First-principles data

According to GGA-PBE, HfNbC2 (P4/mmm) (-0.8% biaxial strain in the (100) plane) (remark: without LO-TO splitting) has a maximum zone-center phonon frequency (no LO-TO splitting) of 632 cm-1.
According to PET-OMAD-S (machine-learned potential), ordered Al0.5Ga0.5As (No. 115) (on the lattice of AlGaP2) (remark: without LO-TO splitting) has a maximum zone-center phonon frequency (no LO-TO splitting) of 413 cm-1.
According to SevenNet-0 (machine-learned potential), Li2VNbO6 (No. 148) (remark: without LO-TO splitting) has a maximum zone-center phonon frequency (no LO-TO splitting) of 814 cm-1.
At the PET-OMat-S (machine-learned potential) level, CoNi2B3 (No. 38) (remark: without LO-TO splitting) shows a maximum zone-center phonon frequency (no LO-TO splitting) of 750 cm-1.
According to PET-OMAD-S+D3(BJ) (machine-learned potential), CuSbCl4 (No. 12) (remark: without LO-TO splitting) has a maximum zone-center phonon frequency (no LO-TO splitting) of 253 cm-1.
At the PET-OMat-S (machine-learned potential) level, LaIrSi3 (No. 107) (-2% biaxial strain in the (001) plane) (remark: without LO-TO splitting) shows a maximum zone-center phonon frequency (no LO-TO splitting) of 386 cm-1.
According to DFT-LDA, an ultrathin sheet of HfSSe (+1.5% biaxial strain in its plane) (remark: without LO-TO splitting) has a maximum zone-center phonon frequency (no LO-TO splitting) of 304 cm-1.
At the r2SCAN+D3(BJ)-ATM level, LiAgO (I4/mmm) (remark: without LO-TO splitting) shows a maximum zone-center phonon frequency (no LO-TO splitting) of 653 cm-1.